DFT-r2SCAN gives Hf5ZnBi3 (space group P63/mcm, no. 193) a D(E_F) of 0.39 per eV per atom. r2SCAN with spin–orbit coupling gives RbNa2LiF4 (space group Cmcm, no. 63) a SOC-induced valence-band spin splitting of 0.00 meV, a valence-band spin-splitting constant of 0.00 eV Å, a conduction-band spin splitting of 0.00 meV and a conduction-band spin-splitting coefficient α of 0.00 eV Å. DFT-r2SCAN predicts that Hg4As2O7 (space group Pnma, no. 62) has a hole effective mass along the b axis of 0.51 m_e, a hole effective mass along the c axis of 0.79 m_e and a hole effective mass along [100] of 3.7 m_e. r2SCAN+rVV10 predicts that TaTe2 (space group R-3m, no. 166) has a L* value of 62, an a* of 6, a b* (CIELAB color) of 4 and a CIELAB chroma C* of 7.